Computed values

[PBEsol] rutile VO2 (space group P42/mnm), (001) surface, 7.0 Å film: mean distance to the nearest neighbour = 1.825 Å, distance between the film's outermost nuclei = 5.617 Å, shortest distance between two atoms = 1.760 Å
[PBEsol] rhombohedral AlAs₂Ga₃P₂ (space group No. 160), (11-20) slab, 3.9-Å-thick slab: mean distance to the nearest neighbour = 2.332 Å, distance between the film's outermost nuclei = 2.617 Å, shortest distance between two atoms = 2.284 Å
[PBEsol] orthorhombic Ir₃Li (space group No. 44), (100) slab, 6.7-Å-thick slab: mean distance to the nearest neighbour = 2.541 Å, distance between the film's outermost nuclei = 5.839 Å, shortest distance between two atoms = 2.455 Å
[PBEsol] monoclinic As₂BaGa₂ (space group No. 14), (010) slab, 14.8-Å-thick slab: mean distance to the nearest neighbour = 2.598 Å, distance between the film's outermost nuclei = 12.91 Å, shortest distance between two atoms = 2.312 Å
[PBE] L12 AlCu3 (space group Pm-3m), (111) surface, 6.4 Å film: mean distance to the nearest neighbour = 2.593 Å, distance between the film's outermost nuclei = 4.399 Å, shortest distance between two atoms = 2.588 Å
[PBEsol] D022 Ni₃V, (100) slab, 8.7-Å-thick slab: mean distance to the nearest neighbour = 2.413 Å, distance between the film's outermost nuclei = 6.910 Å, shortest distance between two atoms = 2.389 Å
[r2SCAN] TiCrC2 (space group R-3m), (11-20) surface, 5.9 Å film: mean distance to the nearest neighbour = 1.928 Å, distance between the film's outermost nuclei = 4.481 Å, shortest distance between two atoms = 1.833 Å
[PBEsol] tetragonal Hf₄N₃ (space group No. 139), (100) slab, 9.0-Å-thick slab: mean distance to the nearest neighbour = 2.181 Å, distance between the film's outermost nuclei = 6.910 Å, shortest distance between two atoms = 2.128 Å
[PBE] trigonal AlGaInP₃ (space group No. 156), (11-20) slab, 8.0-Å-thick slab: mean distance to the nearest neighbour = 2.389 Å, distance between the film's outermost nuclei = 6.844 Å, shortest distance between two atoms = 2.339 Å
[PBE+D3(BJ)] orthorhombic MoSSe (space group No. 44), sheet, 2 ML: mean distance to the nearest neighbour = 2.441 Å, height between the outermost atoms = 9.675 Å, mean spacing of the layers = 6.254 Å
[PBEsol] MgInAlO4 (space group R3m), (11-20) surface, 6.6 Å film: mean distance to the nearest neighbour = 1.907 Å, distance between the film's outermost nuclei = 5.255 Å, shortest distance between two atoms = 1.778 Å
[PBEsol] PdAuSn8 (space group C222), (010) surface, 11.6 Å film: mean distance to the nearest neighbour = 2.771 Å, distance between the film's outermost nuclei = 8.583 Å, shortest distance between two atoms = 2.731 Å
[PBEsol] rhombohedral AlBiO₃ (space group No. 148), (11-20) slab, 10.1-Å-thick slab: mean distance to the nearest neighbour = 1.918 Å, distance between the film's outermost nuclei = 9.284 Å, shortest distance between two atoms = 1.765 Å
[PBEsol] MgCuSn (space group F-43m), (110) surface, 4.4 Å film: mean distance to the nearest neighbour = 2.600 Å, distance between the film's outermost nuclei = 2.275 Å, shortest distance between two atoms = 2.595 Å
[r²SCAN+D3(BJ)] monoclinic MoReS₄ (space group No. 6), sheet, 1 layer thick: mean distance to the nearest neighbour = 2.384 Å, height between the outermost atoms = 3.233 Å, lattice constant a = 3.140 Å, lattice constant b = 5.541 Å
[PBE+D3(BJ)] rhombohedral ordered In₀.₅Ga₀.₅S (space group No. 160), sheet, 4 ML: mean distance to the nearest neighbour = 2.446 Å, height between the outermost atoms = 28.61 Å, mean spacing of the layers = 7.890 Å